With r²SCAN+rVV10, we obtain for Ho2Ir5B4 (Fmmm, No. 69) a formation energy from the elements of -0.82 eV/atom.
Calculations on Sc6Ni5 (Immm, No. 71) with phonons alone in r²SCAN, at 300 K yield an electron MFP at room temperature (r²SCAN, incl. SOC correction if any) of 5.7 nm and a phonon-limited electrical resistivity at room temperature (r2SCAN, including any spin-orbit correction) of 29.91 μΩ·cm.